Computed values

| formula | symmetry | theory | electron effective mass [m_e] |
|---|---|---|---|
| Sn3SiO8 | Immm | GGA-PBEsol | 0.22 |